We ran r2SCAN+rVV10 on ZrCl4 in P2/c (-3% uniaxial strain along [100]) (remark: doubtful) and found that its hole eff. mass (directional harmonic avg.) is 1.913 m0.

When ordered Sn₀.₅Si₀.₅O₂ in P2₁ is calculated with r²SCAN (remark: doubtful), the hole eff. mass (directional harmonic avg.) is 4.746 m0.

When O₆TeW in P4cc is calculated with GGA-PBEsol (remark: doubtful: the gap is so narrow that the bands may be inverted), the hole eff. mass (directional harmonic avg.) is 1.670 m0.

We ran GGA-PBE on β-quartz silicon(IV) oxide (+0.75% biaxial strain parallel to (10-10)) (remark: doubtful) and found that its hole eff. mass (directional harmonic avg.) is 2.704 m0.

We ran rev-vdW-DF2 on BiGe₂Sb₃Te₈ in Cm (remark: doubtful: the gap is so narrow that the bands may be inverted) and found that its hole eff. mass (directional harmonic avg.) is 0.327 m0.

When GeO₆SrTi₂ in P4/mmm (under an applied pressure of 2 GPa) is calculated with mBJ (remark: doubtful), the hole eff. mass (directional harmonic avg.) is 1.417 m0.

When La₃O₆Y in Cm is calculated with r²SCAN (remark: doubtful), the hole eff. mass (directional harmonic avg.) is 2.187 m0.

We ran GFN1-xTB (tight binding) on MoS₆W₂ in Cm (-1.2% biaxial strain parallel to (001)) and found that its hole eff. mass (directional harmonic avg.) is 0.646 m0, its energy relative to the unstrained structure is 2.257 meV/atom and its average in-plane stress (σxx + σyy)/2 (tensile > 0) is -1.841 GPa.

When PtS₆Se₂Sn₃ in Cm is calculated with GGA-PBEsol, the hole eff. mass (directional harmonic avg.) is 0.595 m0.

We ran GFN1-xTB (tight binding) on GeSi3 in P3m1 (+1.2% biaxial strain in the (0001) plane) and found that its hole eff. mass (directional harmonic avg.) is 0.308 m0, its energy relative to the unstrained structure is 3.435 meV/atom and its average in-plane stress (σxx + σyy)/2 (tensile > 0) is 1.999 GPa.

We ran GGA-PBE on O₁₀Ta₃V in Pm (+3% biaxial strain parallel to (001)) and found that its hole eff. mass (directional harmonic avg.) is 2.833 m0.

When In3Al2Sb5 in I-4m2 is calculated with LAK, the hole eff. mass (directional harmonic avg.) is 0.091 m0.

We ran GGA-PBEsol on O₉Pb₃SnTi₂ in P4mm and found that its hole eff. mass (directional harmonic avg.) is 0.571 m0.

When Al₂InP₃ in P3m1 is calculated with PBEsol+D3, the hole eff. mass (directional harmonic avg.) is 0.300 m0.

When ZrGeSi2O8 in P3m1 (on the lattice of TiGeSi2O8) is calculated with GGA-PBEsol, the hole eff. mass (directional harmonic avg.) is 2.120 m0.

When ordered W₀.₂₅Mo₀.₇₅S₂ in Pmm2 is calculated with PBE+D3(BJ), the hole eff. mass (directional harmonic avg.) is 0.701 m0, the arithmetic mean of the Voigt and Reuss shear moduli is 46.73 GPa, the modulus of elasticity (Hill average) is 112.6 GPa and the ν (Hill average) is 0.204.